Computed values

| formula | symmetry | system | method | plasma frequency (r2SCAN, with any SOC correction) [eV] |
|---|---|---|---|---|
| ordered Hf0.25Zr0.75N | R-3m, #166 | - | the bands' velocities (r2SCAN, with PBEsol's spin-orbit correction) | 7.97 |
| Bi3Sc4Te | Cmmm, #65 | - | the bands' velocities (r2SCAN, with PBEsol's spin-orbit correction) | 3.22 |
| AlHgSr | Imm2, #44 | - | the bands' velocities (r2SCAN, with PBEsol's spin-orbit correction) | 3.41 |
| AuCdSb | F-43m | - | the bands' velocities (r2SCAN, with PBEsol's spin-orbit correction) | 4.38 |
| W3Nb5 | P4/mmm, #123 | - | the bands' velocities (r2SCAN, with PBEsol's spin-orbit correction) | 6.96 |
| Ga4Ta2Y | I4/mmm, #139 | - | the bands' velocities (r2SCAN, with PBEsol's spin-orbit correction) | 3.48 |
| Y3HgSe2 | Immm | - | the bands' velocities (r2SCAN, with PBEsol's spin-orbit correction) | 2.84 |
| BaZnSn3 | I4mm | - | the bands' velocities (r2SCAN, with PBEsol's spin-orbit correction) | 5.61 |
| ZrHf2C2 | R-3m, #166 | - | the bands' velocities (r2SCAN, with PBEsol's spin-orbit correction) | 3.54 |
| NiZr6Sb2 | P-62m, #189 | - | the bands' velocities (r2SCAN, with PBEsol's spin-orbit correction) | 3.08 |
| ZrLu2N2 | Immm, #71 | - | the bands' velocities (r2SCAN, with PBEsol's spin-orbit correction) | 4.15 |
| Bi5Sc6Te | C2/m, #12 | - | the bands' velocities (r2SCAN, with PBEsol's spin-orbit correction) | 2.89 |
| AuTc5Zr6 | Immm, #71 | - | the bands' velocities (r2SCAN, with PBEsol's spin-orbit correction) | 4.19 |
| TaMo7 | Im-3m | spin-orbit: if heavy | the bands' velocities (r2SCAN, with PBEsol's spin-orbit correction) | 7.70 |
| PbTl | P4/mmm, #123 | spin-orbit: if heavy | the bands' velocities (r2SCAN, with PBEsol's spin-orbit correction) | 7.28 |
| CuGeAsTe | R3m, #160 | - | the bands' velocities (r2SCAN, with PBEsol's spin-orbit correction) | 2.40 |
| Zr3LiTe6 | P-31m, #162 | spin-orbit: if heavy | the bands' velocities (r2SCAN, with PBEsol's spin-orbit correction) | 2.56 |
| GaRhTa | P63/mmc, #194 | spin-orbit: if heavy | the bands' velocities (r2SCAN, with PBEsol's spin-orbit correction) | 5.38 |
| TiP-type HfAs | P63/mmc | - | the bands' velocities (r2SCAN, with PBEsol's spin-orbit correction) | 2.65 |
| Cu2HfIn | Fm-3m | - | the bands' velocities (r2SCAN, with PBEsol's spin-orbit correction) | 5.56 |
| AlTa2TiC2 | P63/mmc, #194 | - | the bands' velocities (r2SCAN, with PBEsol's spin-orbit correction) | 3.74 |
| L12 Rh3Ta | - | - | the bands' velocities (r2SCAN, with PBEsol's spin-orbit correction) | 5.55 |
| Sc3As2Te | I4/mmm, #139 | - | the bands' velocities (r2SCAN, with PBEsol's spin-orbit correction) | 3.89 |
| Pb3Hf2Sc3 | P63/mcm, #193 | - | the bands' velocities (r2SCAN, with PBEsol's spin-orbit correction) | 2.70 |
| SnHf2C MAX phase | - | - | the bands' velocities (r2SCAN, with PBEsol's spin-orbit correction) | 5.07 |
| InNi4Sb | Cmcm, #63 | - | the bands' velocities (r2SCAN, with PBEsol's spin-orbit correction) | 3.17 |
| ordered Ta0.5Nb2.5C2 | C2/m, #12 | - | the bands' velocities (r2SCAN, with PBEsol's spin-orbit correction) | 3.21 |
| IrZrHf2N | Cmcm, #63 | - | the bands' velocities (r2SCAN, with PBEsol's spin-orbit correction) | 3.06 |
| SnZr3N | Cmcm, #63 | - | the bands' velocities (r2SCAN, with PBEsol's spin-orbit correction) | 3.36 |
| Sc4SbTe3 | I4/mmm, #139 | - | the bands' velocities (r2SCAN, with PBEsol's spin-orbit correction) | 4.02 |
| ordered Hf0.5Ti0.5W2 | F-43m, #216 | - | the bands' velocities (r2SCAN, with PBEsol's spin-orbit correction) | 4.54 |
| Hf4NbN4 | I4/m | - | the bands' velocities (r2SCAN, with PBEsol's spin-orbit correction) | 3.74 |